| Crystal | Symmetry | Case | Method | Remark | Result |
|---|---|---|---|---|---|
| zircon-type ZrSiO4 | - | P-for-Si substitution neighboring an O monovacancy (P_Si–V_O), charge 0, spin 1/2, about Cs symmetry, nucleus: Si with 4 O at 1.62 to 1.63 Å, 7.3 Å from the atom with the most spin | DD-PBE0 on HSE06 geometries | - | net spin on the atom (in its Voronoi cell) 0.002 electrons |
| monoclinic HfO2 | - | La-for-Hf substitution neighboring a Ta-for-Hf substitution (La_Hf–Ta_Hf), charge -1, spin 1/2, about C1 symmetry, nucleus: La with 7 O at 2.25 to 2.45 Å, part of the defect, 3.35 Å from the atom with the most spin | DD-PBE0 on HSE06 geometries | - | net spin on the atom (in its Voronoi cell) 0.002 electrons |
| 4H-SiC | P6_3mc | Sc-for-Si substitution neighboring a Si antisite on the C site (Sc_Si–Si_C), 4H polytype, charge 0, spin 1/2, on the quasi-cubic site of C and the quasi-cubic site of Si, about C3v symmetry, nucleus: Si with 4 C at 1.88 to 1.96 Å, 6.77 Å from the atom with the most spin | HSE | - | net spin on the atom (in its Voronoi cell) 0.006 electrons; net s spin on the atom (in its PAW sphere) 0.001 electrons; net p spin on the atom (in its PAW sphere) 0.003 electrons; net d spin on the atom (in its PAW sphere) 0.001 electrons |
| HfZrO4 | Pc | Al-for-Hf substitution neighboring H at an interstitial site (Al_Hf–H_i), polar orthorhombic phase, Hf and Zr in alternate (001) planes, charge -1, spin 1/2, about C1 symmetry, nucleus: Zr with 7 O at 2.04 to 2.31 Å, 3.55 Å from the atom with the most spin | r2SCAN on HSE06 geometries | this charge is never the stable one | net spin on the atom (in its Voronoi cell) 0.007 electrons |
| monoclinic ZrO2 | P2_1/c | C-for-O substitution neighboring a Ca-for-Zr substitution (C_O–Ca_Zr), charge -1, spin 1/2, on the O site with 3 Zr at a mean 2.09 Å, about C1 symmetry, nucleus: Zr with 6 O at 2.05 to 2.31 Å and 1 C at 2.25 Å, 2.25 Å from the atom with the most spin | PBEsol on HSE06 geometries | - | net spin on the atom (in its Voronoi cell) 0.027 electrons |
| β-Si3N4 | - | Re-for-Si substitution (Re_Si), charge +1, spin 1, about Cs symmetry, nucleus: Si with 4 N at 1.72 to 1.74 Å, 3.09 Å from the atom with the most spin, mean of 2 alike | HSE | - | net spin on the atom (in its Voronoi cell) 0.014 electrons; net s spin on the atom (in its PAW sphere) 0.002 electrons; net p spin on the atom (in its PAW sphere) 0.003 electrons; net d spin on the atom (in its PAW sphere) 0.004 electrons |
| MgO | Fm-3m | Li on Mg's site next to N on O's site, charge 0, spin 1, about C2v symmetry, nucleus: Mg with 5 O at 2.03 to 2.12 Å and 1 N at 2.19 Å, 2.19 Å from the atom with the most spin, mean of 4 alike | r2SCAN on HSE06 geometries | - | net spin on the atom (in its Voronoi cell) 0.005 electrons |
| ZB GaAs | - | Sn-for-Ga substitution neighboring a Ga monovacancy (Sn_Ga–V_Ga), charge 0, spin 1, about Cs symmetry, nucleus: Ga with 4 As at 2.44 to 2.47 Å, 2.44 Å from the atom with the most spin | DD-PBE0 on HSE06 geometries | probably depends on the cell's size | net spin on the atom (in its Voronoi cell) 0.009 electrons |